Computed values

Task: estimate the optPBE-vdW result for Bi substituting for Y (site 1 of 2) in Y6SiS5 in C2/m (1 in 18) (remark: doubtful: it includes the strain energy of another functional's geometry).
Answer: substitutional energy 3.78 eV